Calculated properties

Calculations on YScAu$_{4}$ (space group P4/mmm) with r2SCAN yield a resistivity temperature coefficient α at room temperature of 0.35 % per K, a volume resistivity at 77 K of 2.3 μΩ·cm, a 300 K resistivity of a 8 nm line along the most conductive of the three axes of 28 μΩ·cm, a current-weighted carrier mean free path ℓ (300 K) of 15 nm, a transport relaxation time τ$_{tr}$ (Drude model, 300 K) of 21 fs and an electronic thermal conductivity κ$_{e}$ at room temperature estimated using the Wiedemann-Franz law of 62 W/m-K.
Calculations on tantalum diarsenide (space group C2/m) with HSE06 + spin-orbit coupling yield an intrinsic thermopower at room temperature of -14 uV/K, an intrinsic thermopower at 600 K of -27 uV/K and an intrinsic thermopower at 900 K of -34 uV/K.